A Ga atom (bonded to 4 O; 3.60 Å from the defect) at interstitial H (charge +1; as a hydroxyl; nearest metals Ga at 2.6 Å, In at 2.8 Å, Ga at 2.9 Å, Zn at 3.0 Å and Zn at 3.4 Å) in a-InGaZnO₄ at a low density of 4.75 g/cm³ was studied in LAK on r²SCAN geometries (remark: such values missed their lab check; a learned potential made the glass; the sign means little, as η is near 1), where its C_Q (e²qQ/h) of ⁷¹Ga equals 14.4 MHz.